Calculated properties

We ran r2SCAN with semicore states on a Zn atom (bonded to 4 O at 1.93 to 2.07 Å) in gallium zinc oxide (amorphous, 1 Ga per 1 Zn) (defect-free, quenched sample 8) (remark: such values missed their lab check; a learned potential made the glass) and found that its C_Q (e²qQ/h) of ⁶⁷Zn is 15.4 MHz.